hexagonal Ni3TlTe3 (#176) was studied in DFT (PBEsol), where its formation enthalpy equals -0.18 eV atom⁻¹.
Within PBE+U, monoclinic LiMn3Co2O8 (#8) is found to have a formation enthalpy of -1.83 eV atom⁻¹.